{"compound": "pristine rutile GeO2(110)", "system": "recoil ejection of Ge from the surface, 1.07 nm² slab at 0 K, Ge launched at 15.68 eV along the outward normal from 1.48 Å below the top atom, 5 bonds to substrate O, single run", "method": "r2SCAN molecular dynamics", "E_kin,⊥ of the Ge atom at 77.42 fs [eV]": 2.92, "E_kin,⊥ of the Ge atom at 95.42 fs [eV]": 2.25, "E_kin,⊥ of the Ge atom at 116.42 fs [eV]": 1.84}